Simulation summary

Task: estimate the DFT (PBEsol) result for Sn5Ge (Cm) (+3.6% biaxial strain in the (010) plane, other dimensions held).
Answer: average nearest-neighbor distance 2.791 Å, minimum distance from Ge to its nearest neighbors 2.718 Å and distance from germanium to the furthest atom in its first coordination sphere 2.793 Å

Task: estimate the DFT (PBEsol) result for quartz (silica) (P3121, trigonal) (remark: doubtful).
Answer: average nearest-neighbor distance 1.617 Å and average of the 4 shortest interatomic distances from the Si site 1.618 Å

Task: estimate the DFT-LDA result for a sheet of Bi2Se2Te (+0.8% biaxial strain in its plane).
Answer: average nearest-neighbor distance 2.917 Å, height difference Δz between the highest and lowest atoms 7.152 Å, minimum distance from Se to its nearest neighbors 2.846 Å and distance from selenium to the furthest atom in its first coordination sphere 2.846 Å

Task: estimate the DFT (PBE) result for Ca1 Hf1 P4 Pd4 (C2/m, monoclinic) (uniaxial strain ∥ [010]: +2%, transverse dimensions constant).
Answer: average nearest-neighbor distance 2.433 Å, minimum distance from Pd to its nearest neighbors 2.350 Å and distance from palladium to the furthest atom in its first coordination sphere 3.044 Å

Task: estimate the DFT (PBEsol) result for SiGe (Pm) (-3% uniaxial strain along [001], other dimensions held).
Answer: average nearest-neighbor distance 2.358 Å, minimum distance from Si to its nearest neighbors 2.335 Å and distance from silicon to the furthest atom in its first coordination sphere 2.401 Å

Q: What does r2SCAN meta-GGA give for Al4P3As (Amm2) (+2.4% uniaxial strain along [010], other dimensions held)?
A: The average nearest-neighbor distance is 2.399 Å, the minimum distance from P to its nearest neighbors is 2.391 Å and the distance from phosphorus to the furthest atom in its first coordination sphere is 2.423 Å.

Task: estimate the r2SCAN meta-GGA result for Mg1 O2 Zn1 (Pmmn, orthorhombic) (uniaxial strain ∥ [001]: +3.6%, transverse dimensions constant).
Answer: average nearest-neighbor distance 2.118 Å, minimum distance from O to its nearest neighbors 2.117 Å and distance from oxygen to the furthest atom in its first coordination sphere 2.191 Å

Q: What does DFT-LDA give for Ir1 Ni1 Pt2 Si4 (Pm, monoclinic) (biaxially strained by +3% in the (100) plane, cell otherwise fixed)?
A: The average nearest-neighbor distance is 2.392 Å, the minimum distance from Ni to its nearest neighbors is 2.380 Å and the distance from nickel to the furthest atom in its first coordination sphere is 2.990 Å.